| Compound | Symmetry | Case | Method | Remark | Result |
|---|---|---|---|---|---|
| shorted HfO2-based FeCAP (Pca21 phase, (001) orientation) with CoSi2(001) electrodes terminated by cobalt | - | 8 cation layers thick, fluorite-type CoSi2 strained to match the film, abrupt interfaces, single domain, polarization relative to cubic fluorite | r2SCAN+rVV10 | not checked against measurements | avg. out-of-plane polar cation–anion offset (bulk) 0.29 angstrom |
| copper | #225 | Si substituting for Cu at an intrinsic stacking fault (ISF) on (111) | r2SCAN | - | net atomic charge of Si from Bader analysis, site nearest the fault plane 0.09 e; nearest-neighbour distance of Si at the site closest to the fault plane 2.519 angstrom; net atomic charge of Si from Bader analysis, far from the fault 0.10 e; Si nearest-neighbour distance far from the fault plane 2.521 angstrom; relaxation volume at a bulk-like site far from the fault plane 0.7 Å3 |
| silicon carbide | #186 | glide on (10-10) with slip vector 1/3[-12-10], cut through the narrow interlayer gap, 0.89 Å wide | PBEsol on r2SCAN geometries | not checked against measurements | γ_usf, relaxed parallel as well as perpendicular to the slip plane 3793 mJ/m² |
| CuAl2 | I4/mcm | interstitial P, another low site, P next to 5 Al and 2 Cu, host Al displaced off the lattice sites, 1.54 Å from the nearest ideal Al site | RPBE on rescaled r2SCAN geometries | not checked against measurements | ΔE without ZPE vs. the lowest-energy r2SCAN site (P next to 4 Al) 0.06 eV |
| F-terminated Si(111) with one F per top-layer Si atom | - | etch step (*Si)SiF3 + *Si-F → *Si + *Si + SiF4(g) (SiF4 leaving, with a neighbour's F; once the site has reacted with 2 F2), surface area of 1.15 nm² per cell | RPBE//r2SCAN+rVV10 | not checked against measurements; an adsorbed atom starts beneath the surface | ΔE to the adsorbed final state, prior to desorption -1.14 eV |
| reaction of adsorbed H2O with adsorbed O to form 2 adsorbed OH on silicon-terminated NbSi2(10-12) | - | - | harmonic transition-state theory on optB88-vdW//rev-vdW-DF2 | the same calculation in rev-vdW-DF2 missed its lab check on barriers; the surface itself rearranges | log10 of the site-normalized forward rate constant in s⁻¹ at unit coverages, 200 °C 10.0; log10 of the site-normalized forward rate constant in s⁻¹ at unit coverages, 300 °C 10.2; log10 of the site-normalized forward rate constant in s⁻¹ at unit coverages, 400 °C 10.3 |
| bare a-HfO2 | - | reaction Hf(HCOO)2* + HCOOH(g) → Hf(HCOO)3* + H* (on O) at a top Hf atom (originally bonded to 5 O), surface area of 1.19 nm² per cell | ωB97M-V//r2SCAN+rVV10 | not checked against measurements; a state may be metastable; one patch of a glass that a learned potential made | ΔE_rxn for the ligand-uptake step -0.87 eV |
| gas-phase dissociation InMe2Ph⁻ → InMePh⁻ + CH3 | - | - | ωB97M-V//ωB97X-D3(BJ) | not checked against measurements | 0 K dissociation energy 1.68 eV |
| monoclinic (P21/c) ZrO2 with La on 6.25% of the cation sites and Mo on 3.12% of the cation sites | - | stress-free, one quasi-random Zr29La2MoO64 cell | r2SCAN | not checked against measurements | minimum pseudocubic lattice parameter 5.197 angstrom; intermediate pseudocubic lattice parameter 5.220 angstrom; maximum pseudocubic lattice parameter 5.413 angstrom |
| Si-H/NH-terminated β-Si3N4(0001) (6.0 and 6.0 nm⁻², respectively) | - | butanethiol adsorbed, A = 1.50 nm² per cell | r2SCAN+rVV10 | - | shortest adsorbate–surface S–H distance (S of the adsorbate, H of the surface) 2.64 angstrom; net molecular charge in the adsorbed state (Bader partitioning) 0.01 e |
| single Zn atom on free-standing monolayer 1H-MoS2 with one S of the top layer substituted by O | - | - | rev-vdW-DF2 on r2SCAN+rVV10 geometries | not checked against measurements | energy barrier for penetration through the sheet from above, measured from the landing site 5.61 eV; E_b(bottom→top) through the sheet, referenced to the landing site 5.49 eV |
| pristine molybdenum (110) substrate | - | C atom (bonded to 3 H and N; one of 2 alike) of intact adsorbed 1,3-dimethylimidazol-2-ylidene, θ = 0.89 nm⁻² | r2SCAN+rVV10 | - | bond distance R(C–H) 1.09 angstrom; bond distance R(C–N) 1.46 angstrom; height z (z = 0 at the top heavy atom of the adsorbate-free surface) 3.2 angstrom |
| an O vacancy with 2 N in place of 2 O beside it near the interface of amorphous Al2O3 on amorphous InGaZn4O7 | - | 0.1 Å into the amorphous Al2O3 from interface 1 | HISS | one site in one model; a metastable level in HSE06; the defect moves or rebonds away from this site; includes a wider rearrangement of the stack; the same calculation in HSE06 missed its lab check | (+3/+2) charge transition level above the a-InGaZn4O7 VBM 2.53 eV; (+2/+1) charge transition level above the a-InGaZn4O7 VBM 3.26 eV; (+1/0) charge transition level above the a-InGaZn4O7 VBM 1.63 eV |
| amorphous Ga-Zn-O with Ga:Zn = 2:1 | - | O atom (bonded to 1 Ga and 2 Zn; 3.73 Å from the defect) at interstitial H (charge +1; as a hydroxyl; nearest metals Zn at 2.3 Å, Ga at 2.4 Å, Zn at 2.6 Å, Zn at 2.8 Å and Ga at 3.1 Å) | r2SCAN | such values missed their lab check; a learned potential made the glass | electric quadrupole coupling constant C_Q of the O-17 nucleus 5.10 MHz; η (EFG) 0.64 |
| intermetallic CaNi4Sn2 | #140 | cell and coordinates from the r²SCAN meta-GGA | PBEsol | - | ⟨v_F⟩ 3.73 ×10⁵ m/s |
| the aqueous equilibrium [TaF4(OH)(H2O)] ⇌ [TaF4(OH)2]⁻ + H⁺ | - | - | ωB97M-V/SMD//B3LYP-D4 with 12 explicit outer waters plus a DLPNO-CCSD(T) correction found without them | the same calculation in ωB97M-V/SMD missed its lab check; the method's mean absolute error on like measurements is 1.9 log units | −log₁₀ K_a (T = 25 °C) 1.6 |